tetragonal Ru-Ni-Al compound RuNiAl2 (P4/mmm) was studied in PBEsol, where its formation energy equals -0.71 eV per atom.

Within r2SCAN, tetragonal magnesium tantalum niobium oxide MgTaNbO6 (P-421m) (remark: doubtful: it includes the strain energy of another functional's geometry) is found to have a formation energy of -3.04 eV per atom.